DFT results

[GGA-PBE] CdZnS2 [P3m1]: m_e* = 0.14 m_e
[GGA-PBE] B2PN, atomically thin sheet, uniaxial ε = +0.8% along the shortest lattice translation: CBM depth below vacuum = 3.20 eV